Relaxed structures from a DFT study of these cases:
- H2 adsorbed on hydroxylated monoclinic ZrO2(-111), with 4.5 bridging OH per nm², carrying the product of O-H* + MoCp2H2 → O-MoH2(C5H5)* + CpH
- the reaction MoH2(C5H5)* + H2 → MoH3* + CpH on hydroxylated monoclinic ZrO2(-111), with 4.5 bridging OH per nm², carrying the product of O-H* + MoCp2H2 → O-MoH2(C5H5)* + CpH
- the reaction MoH2(C5H5)* + H2 → MoH3(C5H5)* + H* (with that H on an atom that held the fragment) on hydroxylated monoclinic ZrO2(-111), with 4.5 bridging OH per nm², carrying the product of O-H* + MoCp2H2 → O-MoH2(C5H5)* + CpH

They can include metastable forms and reference structures, such as a clean host or a free molecule. Learned potentials proposed many of the starting structures, and made any amorphous part.

A slab (C5H20MoO78Zr36), relaxed in r2SCAN+rVV10 with the first 45 atoms held:
140
Lattice="11.9703 0 0 -4.9808 11.1149 0 0 0 30" pbc="T T F"
H 0.136 2.003 6.001
H 6.455 5.707 6.001
H 0.808 9.414 6
H 7.439 2.71 6.131
H 1.79 6.416 6.131
H -3.862 10.115 6.135
O -0.314 2.757 6.399
O 6.005 6.461 6.4
O 0.357 10.167 6.4
O 7.946 3.331 6.665
O 2.297 7.037 6.664
O -3.355 10.739 6.665
O 10.665 0.424 7.316
O 5.014 4.129 7.315
O -0.636 7.834 7.316
O 4.15 0.677 7.63
O 8.146 0.699 7.563
Zr 9.684 2.355 7.648
O -1.501 4.382 7.631
O 2.496 4.404 7.561
Zr 4.033 6.059 7.648
O -3.154 8.109 7.562
O 4.819 8.087 7.63
Zr -1.617 9.764 7.648
Zr 3.741 2.632 8.046
Zr -1.91 6.337 8.046
Zr 4.411 10.042 8.046
Zr 6.226 0.108 8.101
Zr 0.575 3.813 8.1
Zr 6.894 7.518 8.101
O 1.75 2.014 8.175
O 8.07 5.719 8.178
O 2.42 9.424 8.178
Zr 0.501 0.4 8.405
Zr 6.821 4.106 8.405
Zr 1.17 7.811 8.405
O 5.89 2.14 8.743
O 0.24 5.845 8.743
O 6.559 9.55 8.743
O -0.659 2.231 9.026
O 5.661 5.936 9.027
O 0.01 9.641 9.027
O 8.57 3.07 9.241
O 2.919 6.775 9.241
O -2.731 10.48 9.24
O 3.805 3.009 9.99
O -1.861 6.715 9.98
O 4.455 10.402 9.997
O 6.689 0.182 10.332
O 1.029 3.888 10.307
O 7.343 7.61 10.31
O 0.24 0.313 10.544
O 6.562 4.013 10.544
O 0.92 7.732 10.541
Zr -0.093 5.734 10.838
Zr 6.224 9.441 10.847
Zr 5.564 2.027 10.857
O 4.253 0.469 11.035
O -1.402 4.171 11.05
Zr 6.05 6.035 11.149
O 4.913 7.872 11.06
Zr -0.281 2.331 11.167
Zr 0.389 9.741 11.177
Zr 8.62 3.546 11.26
Zr 2.965 7.245 11.286
Zr -2.682 10.973 11.258
O 9.727 1.715 11.396
O 4.099 5.432 11.436
O -1.568 9.155 11.395
Zr 8.421 0.148 11.607
Zr 2.778 3.863 11.571
Zr -2.877 7.584 11.572
O 1.787 1.879 11.883
O 8.111 5.577 11.862
O 2.449 9.25 11.936
O 7.299 1.986 12.128
O 1.64 5.691 12.074
O -4.002 9.413 12.112
O -1.08 6.691 12.402
O 4.572 2.909 12.458
O 5.217 10.313 12.452
O -0.254 2.727 13.184
O 6.109 6.506 13.169
O 0.435 10.187 13.208
O 8.961 3.644 13.402
O -2.324 11.067 13.4
O 3.27 7.307 13.513
O 8.074 0.026 13.714
O 2.503 3.761 13.661
O -3.207 7.452 13.666
Zr 1.497 1.784 14.032
Zr 7.861 5.472 14.021
Zr 2.172 9.164 14.083
Zr 7.749 2.072 14.346
O 6.567 3.884 14.341
Zr -3.505 9.502 14.334
O 0.276 0.176 14.36
Zr 4.585 3.26 14.409
Zr 1.995 5.703 14.368
Zr -1.099 6.946 14.357
Zr 5.254 10.675 14.393
O 0.021 5.122 14.472
O 0.937 7.548 14.593
Zr 5.101 7.33 14.731
O 5.793 1.489 14.784
O 9.821 1.502 14.794
Zr -1.363 3.535 14.78
O -1.477 8.925 14.793
O 6.508 8.905 14.769
Zr -0.688 10.972 14.786
O 4.14 5.33 15.049
O 3.314 1.78 15.112
O -2.349 5.47 15.132
O 3.992 9.145 15.135
O 0.436 2.685 15.729
O 6.832 6.334 15.686
O 1.004 10.017 15.795
O 8.663 3.126 16.042
O -2.596 10.564 16.047
H 0.991 3.389 16.121
O 2.044 4.969 16.287
H 6.442 5.744 16.35
H 0.716 9.23 16.272
H 1.942 0.213 16.434
H 8.23 3.888 16.442
H 4.694 6.911 16.719
H 5.15 4.79 17.131
Mo 3.639 5.595 17.104
H -0.329 4.854 17.351
H -1.023 4.778 17.617
H 2.523 8.011 18.427
C 3.02 7.088 18.679
H 5.165 7.716 18.8
H 1.365 5.593 18.857
C 4.425 6.94 18.917
C 2.413 5.824 18.951
C 3.446 4.891 19.251
C 4.684 5.606 19.253
H 5.655 5.18 19.445
H 3.325 3.845 19.482

A slab (C5H18MoO78Zr36), relaxed in r2SCAN+rVV10 with the first 45 atoms held:
138
Lattice="11.9703 0 0 -4.9808 11.1149 0 0 0 30" pbc="T T F"
H 0.136 2.003 6.001
H 6.455 5.707 6.001
H 0.808 9.414 6
H 7.439 2.71 6.131
H 1.79 6.416 6.131
H -3.862 10.115 6.135
O -0.314 2.757 6.399
O 6.005 6.461 6.4
O 0.357 10.167 6.4
O 7.946 3.331 6.665
O 2.297 7.037 6.664
O -3.355 10.739 6.665
O 10.665 0.424 7.316
O 5.014 4.129 7.315
O -0.636 7.834 7.316
O 4.15 0.677 7.63
O 8.146 0.699 7.563
Zr 9.684 2.355 7.648
O -1.501 4.382 7.631
O 2.496 4.404 7.561
Zr 4.033 6.059 7.648
O -3.154 8.109 7.562
O 4.819 8.087 7.63
Zr -1.617 9.764 7.648
Zr 3.741 2.632 8.046
Zr -1.91 6.337 8.046
Zr 4.411 10.042 8.046
Zr 6.226 0.108 8.101
Zr 0.575 3.813 8.1
Zr 6.894 7.518 8.101
O 1.75 2.014 8.175
O 8.07 5.719 8.178
O 2.42 9.424 8.178
Zr 0.501 0.4 8.405
Zr 6.821 4.106 8.405
Zr 1.17 7.811 8.405
O 5.89 2.14 8.743
O 0.24 5.845 8.743
O 6.559 9.55 8.743
O -0.659 2.231 9.026
O 5.661 5.936 9.027
O 0.01 9.641 9.027
O 8.57 3.07 9.241
O 2.919 6.775 9.241
O -2.731 10.48 9.24
O 3.806 3.008 9.99
O -1.861 6.715 9.98
O 4.456 10.402 9.997
O 6.689 0.182 10.332
O 1.029 3.887 10.306
O 7.343 7.611 10.311
O 0.24 0.313 10.544
O 6.562 4.014 10.544
O 0.92 7.732 10.541
Zr -0.094 5.734 10.838
Zr 6.224 9.441 10.847
Zr 5.564 2.027 10.857
O 4.253 0.469 11.035
O -1.401 4.172 11.049
O 4.913 7.872 11.06
Zr -0.281 2.331 11.166
Zr 6.05 6.036 11.15
Zr 0.389 9.742 11.177
Zr 8.619 3.547 11.259
Zr 2.965 7.245 11.286
Zr -2.682 10.973 11.259
O 9.727 1.716 11.396
O 4.1 5.432 11.437
O -1.568 9.155 11.396
Zr 8.421 0.148 11.607
Zr 2.778 3.862 11.57
Zr -2.877 7.584 11.573
O 1.787 1.878 11.884
O 8.111 5.578 11.863
O 2.449 9.251 11.935
O 7.3 1.987 12.128
O 1.641 5.691 12.073
O -4.002 9.413 12.113
O -1.081 6.691 12.402
O 4.572 2.908 12.458
O 5.218 10.314 12.452
O -0.253 2.726 13.182
O 6.111 6.508 13.17
O 0.436 10.188 13.208
O 8.959 3.648 13.4
O -2.325 11.069 13.401
O 3.271 7.309 13.511
O 8.073 0.026 13.713
O 2.502 3.759 13.659
O -3.205 7.451 13.67
Zr 1.495 1.787 14.036
Zr 7.862 5.473 14.025
Zr 2.172 9.165 14.083
Zr 7.746 2.073 14.344
O 6.566 3.886 14.338
Zr -3.504 9.503 14.335
O 0.276 0.179 14.369
Zr 4.584 3.261 14.409
Zr 1.995 5.704 14.362
Zr -1.098 6.946 14.359
Zr 5.254 10.675 14.393
O 0.02 5.124 14.467
O 0.938 7.549 14.593
Zr 5.103 7.331 14.732
O 5.792 1.49 14.783
O 9.819 1.502 14.786
Zr -1.365 3.534 14.771
O -1.476 8.926 14.792
O 6.51 8.906 14.768
Zr -0.688 10.973 14.786
O 4.143 5.333 15.037
O 3.312 1.781 15.114
O -2.345 5.468 15.143
O 3.993 9.145 15.135
O 0.424 2.701 15.735
O 6.833 6.337 15.687
O 1.006 10.02 15.794
O 8.662 3.123 16.039
O -2.592 10.562 16.049
H 0.977 3.416 16.115
O 2.053 4.947 16.267
H 6.438 5.746 16.35
H 0.723 9.234 16.276
H 1.947 0.211 16.438
H 8.234 3.884 16.446
H 4.671 6.908 16.724
H 5.169 4.774 17.096
Mo 3.646 5.56 17.095
H 2.497 7.915 18.506
C 3.009 6.991 18.723
H 1.38 5.463 18.841
C 2.423 5.709 18.949
H 5.144 7.65 18.858
C 4.417 6.859 18.951
C 3.473 4.782 19.214
C 4.699 5.519 19.24
H 3.371 3.727 19.408
H 5.678 5.104 19.416

A slab (C5H18MoO78Zr36), relaxed in r2SCAN+rVV10 with the first 45 atoms held:
138
Lattice="11.9703 0 0 -4.9808 11.1149 0 0 0 30" pbc="T T F"
H 0.136 2.003 6.001
H 6.455 5.707 6.001
H 0.808 9.414 6
H 7.439 2.71 6.131
H 1.79 6.416 6.131
H -3.862 10.115 6.135
O -0.314 2.757 6.399
O 6.005 6.461 6.4
O 0.357 10.167 6.4
O 7.946 3.331 6.665
O 2.297 7.037 6.664
O -3.355 10.739 6.665
O 10.665 0.424 7.316
O 5.014 4.129 7.315
O -0.636 7.834 7.316
O 4.15 0.677 7.63
O 8.146 0.699 7.563
Zr 9.684 2.355 7.648
O -1.501 4.382 7.631
O 2.496 4.404 7.561
Zr 4.033 6.059 7.648
O -3.154 8.109 7.562
O 4.819 8.087 7.63
Zr -1.617 9.764 7.648
Zr 3.741 2.632 8.046
Zr -1.91 6.337 8.046
Zr 4.411 10.042 8.046
Zr 6.226 0.108 8.101
Zr 0.575 3.813 8.1
Zr 6.894 7.518 8.101
O 1.75 2.014 8.175
O 8.07 5.719 8.178
O 2.42 9.424 8.178
Zr 0.501 0.4 8.405
Zr 6.821 4.106 8.405
Zr 1.17 7.811 8.405
O 5.89 2.14 8.743
O 0.24 5.845 8.743
O 6.559 9.55 8.743
O -0.659 2.231 9.026
O 5.661 5.936 9.027
O 0.01 9.641 9.027
O 8.57 3.07 9.241
O 2.919 6.775 9.241
O -2.731 10.48 9.24
O 3.805 3.008 9.99
O -1.861 6.715 9.98
O 4.456 10.402 9.997
O 6.689 0.182 10.332
O 1.029 3.887 10.306
O 7.343 7.611 10.311
O 0.241 0.313 10.544
O 6.562 4.014 10.544
O 0.92 7.732 10.541
Zr -0.093 5.734 10.838
Zr 6.224 9.441 10.847
Zr 5.565 2.027 10.856
O 4.253 0.469 11.036
O -1.401 4.171 11.049
O 4.914 7.872 11.063
Zr -0.281 2.331 11.166
Zr 6.05 6.035 11.151
Zr 0.389 9.741 11.178
Zr 8.619 3.547 11.259
Zr 2.965 7.244 11.286
Zr -2.682 10.973 11.259
O 9.727 1.716 11.396
O 4.1 5.432 11.435
O -1.568 9.155 11.396
Zr 8.421 0.148 11.607
Zr 2.778 3.864 11.57
Zr -2.877 7.584 11.573
O 1.787 1.879 11.886
O 8.111 5.578 11.863
O 2.45 9.249 11.936
O 7.3 1.987 12.128
O 1.641 5.692 12.072
O -4.002 9.413 12.113
O -1.082 6.69 12.401
O 4.573 2.91 12.458
O 5.218 10.315 12.451
O -0.251 2.728 13.182
O 6.109 6.5 13.172
O 0.436 10.188 13.208
O 8.959 3.648 13.4
O -2.325 11.068 13.401
O 3.272 7.305 13.513
O 8.071 0.026 13.713
O 2.506 3.764 13.66
O -3.206 7.45 13.669
Zr 1.495 1.787 14.036
Zr 7.86 5.473 14.026
Zr 2.172 9.164 14.083
Zr 7.747 2.073 14.345
O 6.567 3.884 14.344
Zr -3.505 9.503 14.335
O 0.277 0.18 14.368
Zr 4.585 3.261 14.408
Zr 1.996 5.704 14.37
Zr -1.099 6.946 14.357
Zr 5.254 10.675 14.392
O 0.022 5.124 14.469
O 0.935 7.549 14.588
Zr 5.098 7.332 14.733
O 5.792 1.489 14.784
O 9.82 1.503 14.784
Zr -1.365 3.535 14.771
O -1.477 8.925 14.792
O 6.508 8.906 14.766
Zr -0.689 10.973 14.786
O 3.312 1.782 15.113
O 4.151 5.327 15.064
O -2.344 5.468 15.143
O 3.992 9.149 15.134
O 0.424 2.7 15.736
O 6.835 6.337 15.687
O 1.001 10.013 15.796
O 8.667 3.121 16.039
O -2.593 10.563 16.048
H 0.977 3.413 16.121
O 2.047 4.953 16.278
H 0.703 9.221 16.258
H 1.946 0.211 16.438
H 8.238 3.881 16.447
H 6.45 5.757 16.363
H 4.706 6.93 16.715
Mo 3.61 5.646 17.098
H 5.136 4.877 17.21
H 2.431 8.131 18.234
C 2.913 7.222 18.557
H 1.254 5.731 18.73
H 5.049 7.859 18.746
C 2.294 5.973 18.873
C 4.305 7.089 18.867
C 3.308 5.061 19.275
C 4.546 5.775 19.289
H 5.507 5.362 19.548
H 3.175 4.029 19.557

A slab (C5H20MoO78Zr36), relaxed in r2SCAN+rVV10 with the first 45 atoms held:
140
Lattice="11.9703 0 0 -4.9808 11.1149 0 0 0 30" pbc="T T F"
H 0.136 2.003 6.001
H 6.455 5.707 6.001
H 0.808 9.414 6
H 7.439 2.71 6.131
H 1.79 6.416 6.131
H -3.862 10.115 6.135
O -0.314 2.757 6.399
O 6.005 6.461 6.4
O 0.357 10.167 6.4
O 7.946 3.331 6.665
O 2.297 7.037 6.664
O -3.355 10.739 6.665
O 10.665 0.424 7.316
O 5.014 4.129 7.315
O -0.636 7.834 7.316
O 4.15 0.677 7.63
O 8.146 0.699 7.563
Zr 9.684 2.355 7.648
O -1.501 4.382 7.631
O 2.496 4.404 7.561
Zr 4.033 6.059 7.648
O -3.154 8.109 7.562
O 4.819 8.087 7.63
Zr -1.617 9.764 7.648
Zr 3.741 2.632 8.046
Zr -1.91 6.337 8.046
Zr 4.411 10.042 8.046
Zr 6.226 0.108 8.101
Zr 0.575 3.813 8.1
Zr 6.894 7.518 8.101
O 1.75 2.014 8.175
O 8.07 5.719 8.178
O 2.42 9.424 8.178
Zr 0.501 0.4 8.405
Zr 6.821 4.106 8.405
Zr 1.17 7.811 8.405
O 5.89 2.14 8.743
O 0.24 5.845 8.743
O 6.559 9.55 8.743
O -0.659 2.231 9.026
O 5.661 5.936 9.027
O 0.01 9.641 9.027
O 8.57 3.07 9.241
O 2.919 6.775 9.241
O -2.731 10.48 9.24
O 3.803 3.022 9.994
O -1.848 6.728 9.976
O 4.465 10.424 9.991
O 6.683 0.196 10.325
O 1.042 3.897 10.318
O 7.347 7.609 10.306
O 0.242 0.317 10.544
O 6.558 4.016 10.546
O 0.918 7.727 10.546
Zr -0.085 5.731 10.834
Zr 6.226 9.444 10.847
Zr 5.546 2.042 10.878
O 4.239 0.467 11.008
O -1.402 4.167 11.006
O 4.911 7.878 11.023
Zr -0.277 2.343 11.163
Zr 6.047 6.039 11.151
Zr 0.389 9.752 11.165
Zr 8.621 3.548 11.255
Zr 2.972 7.263 11.279
Zr -2.683 10.966 11.256
O 9.743 1.721 11.41
O 4.1 5.445 11.448
O -1.556 9.139 11.419
Zr 8.421 0.162 11.587
Zr 2.801 3.86 11.601
Zr -2.879 7.574 11.564
O 8.116 5.577 11.847
O 1.783 1.876 11.889
O 2.452 9.283 11.892
O 7.303 1.988 12.121
O 1.648 5.7 12.103
O -4.004 9.404 12.102
O -1.122 6.587 12.411
O 4.543 2.893 12.489
O 5.205 10.295 12.455
O -0.229 2.82 13.185
O 6.144 6.565 13.156
O 0.46 10.285 13.18
O 8.985 3.642 13.387
O -2.32 11.043 13.387
O 3.32 7.379 13.473
O 8.094 0.044 13.705
O 2.476 3.781 13.7
O -3.189 7.463 13.668
Zr 1.513 1.778 14.016
Zr 7.874 5.466 13.996
Zr 2.196 9.204 14.027
O 6.565 3.89 14.239
O 0.898 7.607 14.21
O 0.265 0.191 14.292
Zr 7.736 2.087 14.338
Zr 2.013 5.784 14.303
Zr -1.089 6.962 14.345
Zr -3.504 9.502 14.327
Zr 5.252 10.689 14.393
Zr 4.575 3.274 14.511
Zr 5.137 7.354 14.745
O 9.831 1.519 14.807
Zr -1.358 3.534 14.775
O 0.128 5.177 14.756
O -1.459 8.921 14.814
O 6.519 8.937 14.796
Zr -0.673 10.964 14.763
O 5.815 1.504 14.854
O 4.157 5.4 14.882
O 3.311 1.719 15.076
O -2.32 5.446 15.095
O 3.988 9.148 15.164
O 6.88 6.327 15.663
O 0.419 2.616 15.754
O 1.013 9.955 15.765
O 8.635 3.147 16.027
O -2.642 10.548 16.037
H 0.989 3.286 16.158
H 2.872 3.975 16.171
H 0.677 9.188 16.241
H 6.49 5.728 16.32
O 2.292 6.536 16.315
H 1.88 0.192 16.415
H 8.201 3.909 16.427
H 5.268 4.22 16.515
H 2.556 7.442 16.501
H 4.745 6.778 16.767
Mo 3.87 5.173 16.917
H 4.21 2.563 18.23
H 1.744 3.663 18.424
C 3.988 3.587 18.474
C 2.681 4.168 18.591
C 4.941 4.607 18.823
H 6.009 4.484 18.885
C 2.839 5.509 19.01
C 4.213 5.785 19.147
H 2.043 6.232 19.102
H 4.641 6.74 19.408

A slab (C5H20MoO78Zr36), relaxed in r2SCAN+rVV10 with the first 45 atoms held:
140
Lattice="11.9703 0 0 -4.9808 11.1149 0 0 0 30" pbc="T T F"
H 0.136 2.003 6.001
H 6.455 5.707 6.001
H 0.808 9.414 6
H 7.439 2.71 6.131
H 1.79 6.416 6.131
H -3.862 10.115 6.135
O -0.314 2.757 6.399
O 6.005 6.461 6.4
O 0.357 10.167 6.4
O 7.946 3.331 6.665
O 2.297 7.037 6.664
O -3.355 10.739 6.665
O 10.665 0.424 7.316
O 5.014 4.129 7.315
O -0.636 7.834 7.316
O 4.15 0.677 7.63
O 8.146 0.699 7.563
Zr 9.684 2.355 7.648
O -1.501 4.382 7.631
O 2.496 4.404 7.561
Zr 4.033 6.059 7.648
O -3.154 8.109 7.562
O 4.819 8.087 7.63
Zr -1.617 9.764 7.648
Zr 3.741 2.632 8.046
Zr -1.91 6.337 8.046
Zr 4.411 10.042 8.046
Zr 6.226 0.108 8.101
Zr 0.575 3.813 8.1
Zr 6.894 7.518 8.101
O 1.75 2.014 8.175
O 8.07 5.719 8.178
O 2.42 9.424 8.178
Zr 0.501 0.4 8.405
Zr 6.821 4.106 8.405
Zr 1.17 7.811 8.405
O 5.89 2.14 8.743
O 0.24 5.845 8.743
O 6.559 9.55 8.743
O -0.659 2.231 9.026
O 5.661 5.936 9.027
O 0.01 9.641 9.027
O 8.57 3.07 9.241
O 2.919 6.775 9.241
O -2.731 10.48 9.24
O 3.805 3.008 9.99
O -1.861 6.716 9.98
O 4.456 10.402 9.997
O 6.689 0.182 10.332
O 1.029 3.887 10.306
O 7.343 7.61 10.31
O 0.241 0.313 10.544
O 6.562 4.014 10.544
O 0.919 7.732 10.541
Zr -0.093 5.735 10.839
Zr 6.225 9.441 10.846
Zr 5.565 2.028 10.856
O 4.253 0.469 11.036
O -1.401 4.172 11.048
O 4.914 7.872 11.062
Zr -0.281 2.331 11.165
Zr 6.05 6.036 11.151
Zr 0.389 9.742 11.18
Zr 8.62 3.548 11.259
Zr 2.965 7.245 11.285
Zr -2.682 10.972 11.26
O 9.728 1.717 11.397
O 4.099 5.432 11.435
O -1.568 9.155 11.397
Zr 8.421 0.149 11.605
Zr 2.778 3.864 11.57
Zr -2.877 7.584 11.573
O 1.788 1.878 11.886
O 8.112 5.579 11.863
O 2.448 9.25 11.935
O 7.3 1.988 12.127
O 1.641 5.692 12.071
O -4.002 9.413 12.112
O -1.081 6.691 12.402
O 5.216 10.314 12.449
O 4.574 2.912 12.456
O -0.251 2.73 13.182
O 6.109 6.499 13.173
O 0.432 10.188 13.212
O 8.958 3.648 13.4
O -2.322 11.067 13.404
O 3.273 7.304 13.512
O 8.072 0.026 13.712
O 2.506 3.764 13.659
O -3.204 7.452 13.669
Zr 1.495 1.786 14.034
Zr 7.861 5.473 14.026
Zr 2.173 9.164 14.081
Zr 7.747 2.073 14.343
O 6.567 3.884 14.345
Zr -3.506 9.503 14.335
O 0.274 0.18 14.359
Zr 4.585 3.261 14.407
Zr 1.995 5.703 14.368
Zr -1.099 6.947 14.359
Zr 5.253 10.675 14.389
O 0.021 5.125 14.47
O 0.935 7.548 14.586
Zr 5.097 7.331 14.733
O 5.792 1.488 14.781
O 9.82 1.503 14.783
Zr -1.365 3.535 14.77
O -1.477 8.926 14.804
O 6.507 8.907 14.766
Zr -0.689 10.974 14.797
O 3.31 1.783 15.111
O 4.151 5.325 15.066
O -2.345 5.468 15.143
O 3.992 9.149 15.133
O 0.424 2.698 15.736
O 6.836 6.339 15.687
O 1.014 10.008 15.793
O 8.665 3.12 16.039
O -2.615 10.563 16.047
H 0.976 3.411 16.119
O 2.045 4.955 16.278
H 0.713 9.218 16.258
H 1.913 0.209 16.431
H 8.237 3.88 16.448
H 6.457 5.762 16.367
H 4.714 6.926 16.714
Mo 3.6 5.658 17.097
H 5.122 4.884 17.231
H 5.074 0.704 17.581
H 4.362 0.911 17.665
H 2.428 8.169 18.194
C 2.898 7.258 18.53
H 1.224 5.785 18.703
H 5.038 7.879 18.736
C 2.265 6.019 18.854
C 4.285 7.117 18.857
C 3.266 5.103 19.28
C 4.51 5.806 19.298
H 3.12 4.076 19.572
H 5.463 5.388 19.575

A slab (C5H20MoO78Zr36), relaxed in r2SCAN+rVV10 with the first 45 atoms held:
140
Lattice="11.9703 0 0 -4.9808 11.1149 0 0 0 30" pbc="T T F"
H 0.136 2.003 6.001
H 6.455 5.707 6.001
H 0.808 9.414 6
H 7.439 2.71 6.131
H 1.79 6.416 6.131
H -3.862 10.115 6.135
O -0.314 2.757 6.399
O 6.005 6.461 6.4
O 0.357 10.167 6.4
O 7.946 3.331 6.665
O 2.297 7.037 6.664
O -3.355 10.739 6.665
O 10.665 0.424 7.316
O 5.014 4.129 7.315
O -0.636 7.834 7.316
O 4.15 0.677 7.63
O 8.146 0.699 7.563
Zr 9.684 2.355 7.648
O -1.501 4.382 7.631
O 2.496 4.404 7.561
Zr 4.033 6.059 7.648
O -3.154 8.109 7.562
O 4.819 8.087 7.63
Zr -1.617 9.764 7.648
Zr 3.741 2.632 8.046
Zr -1.91 6.337 8.046
Zr 4.411 10.042 8.046
Zr 6.226 0.108 8.101
Zr 0.575 3.813 8.1
Zr 6.894 7.518 8.101
O 1.75 2.014 8.175
O 8.07 5.719 8.178
O 2.42 9.424 8.178
Zr 0.501 0.4 8.405
Zr 6.821 4.106 8.405
Zr 1.17 7.811 8.405
O 5.89 2.14 8.743
O 0.24 5.845 8.743
O 6.559 9.55 8.743
O -0.659 2.231 9.026
O 5.661 5.936 9.027
O 0.01 9.641 9.027
O 8.57 3.07 9.241
O 2.919 6.775 9.241
O -2.731 10.48 9.24
O 3.805 3.008 9.99
O -1.862 6.715 9.98
O 4.455 10.401 9.998
O 6.689 0.182 10.332
O 1.029 3.887 10.306
O 7.343 7.611 10.311
O 0.241 0.313 10.544
O 6.562 4.013 10.544
O 0.92 7.732 10.541
Zr -0.094 5.734 10.838
Zr 6.224 9.441 10.847
Zr 5.565 2.027 10.857
O 4.253 0.469 11.036
O -1.401 4.171 11.05
O 4.914 7.872 11.064
Zr -0.281 2.33 11.166
Zr 6.05 6.035 11.152
Zr 0.39 9.741 11.178
Zr 8.619 3.547 11.259
Zr 2.965 7.244 11.286
Zr -2.682 10.972 11.259
O 9.727 1.716 11.395
O 4.099 5.431 11.435
O -1.569 9.155 11.395
Zr 8.421 0.148 11.607
Zr 2.778 3.863 11.57
Zr -2.877 7.584 11.573
O 1.787 1.878 11.886
O 8.111 5.578 11.863
O 2.45 9.249 11.936
O 7.3 1.987 12.128
O 1.641 5.692 12.071
O -4.002 9.414 12.114
O -1.082 6.691 12.4
O 4.573 2.91 12.458
O 5.22 10.317 12.452
O -0.252 2.723 13.183
O 6.107 6.498 13.174
O 0.436 10.188 13.208
O 8.957 3.647 13.4
O -2.327 11.069 13.402
O 3.272 7.305 13.513
O 8.072 0.025 13.714
O 2.505 3.762 13.66
O -3.207 7.449 13.669
Zr 1.495 1.786 14.037
Zr 7.86 5.472 14.025
Zr 2.172 9.164 14.083
Zr 7.747 2.072 14.345
O 6.567 3.883 14.346
Zr -3.503 9.502 14.337
O 0.278 0.179 14.378
Zr 4.584 3.259 14.409
Zr 1.995 5.704 14.365
Zr -1.099 6.944 14.356
Zr 5.254 10.674 14.393
O 0.02 5.123 14.462
O 0.935 7.548 14.587
Zr 5.098 7.33 14.737
O 5.791 1.488 14.784
O 9.82 1.502 14.785
Zr -1.367 3.535 14.77
O -1.475 8.923 14.784
O 6.508 8.904 14.766
Zr -0.688 10.973 14.787
O 3.311 1.781 15.115
O 4.148 5.325 15.061
O -2.344 5.467 15.143
O 3.992 9.148 15.135
O 0.425 2.71 15.737
O 6.838 6.338 15.687
O 1.002 10.013 15.796
O 8.668 3.121 16.039
O -2.583 10.555 16.048
H 0.977 3.433 16.105
O 2.041 4.955 16.274
H 0.705 9.222 16.262
H 8.24 3.882 16.448
H 6.458 5.758 16.366
H 1.961 0.197 16.457
H 4.718 6.911 16.719
Mo 3.606 5.638 17.096
H 5.126 4.855 17.208
H 1.15 1.696 17.971
H 2.481 8.144 18.244
H 1.486 1.305 18.51
C 2.936 7.219 18.561
H 1.237 5.772 18.711
H 5.089 7.796 18.772
C 2.282 5.984 18.863
C 4.322 7.046 18.882
C 3.267 5.044 19.269
C 4.524 5.723 19.297
H 3.104 4.012 19.536
H 5.47 5.282 19.562
